r2SCAN run on Ru on the Si site at the (101) twin boundary in C54 TiSi2, lowest-energy site, 0.80 nm² per solute atom, axes labelled so a < b < c finished: shortest Ru-Si distance from the solute = 2.29 Å, shortest Ru-Ti distance from the solute = 2.66 Å, Bader charge of the Ru solute = -1.43 e, Voronoi volume of the Ru solute = 14.1 Å³